DFT results

With r2SCAN+rVV10//rev-vdW-DF2, we obtain for the elementary step CF3C(O)2CC(CF3)O* + * → CC(CF3)O* + CF3C(O)O* on Rh(100) (remark: the same calculation in rev-vdW-DF2 missed its lab check) an ETS − EIS, with the adsorbed reactant as initial state of 0.74 eV.